According to transition-state theory on r2SCAN+rVV10, the reaction O-H* + Pd(acac)2 → O-Pd(acac)* + Hacac (first ligand exchange) on α-cristobalite SiO2(101) surface with 4.9 single silanol groups/nm² (1.63 nm² cell) (remark: this method missed its lab check on barriers; the products lie above the transition state) has a log10 of the rate constant of crossing the barrier in s⁻¹ (from the adsorbed state, 100 °C) of -2.0, a log10 of the rate constant of crossing the barrier in s⁻¹ (from the adsorbed state, 200 °C) of 1.1, a log10 of the rate constant of crossing the barrier in s⁻¹ (from the adsorbed state, 300 °C) of 3.0 and a log10 of the rate constant of crossing the barrier in s⁻¹ (from the adsorbed state, 400 °C) of 4.4.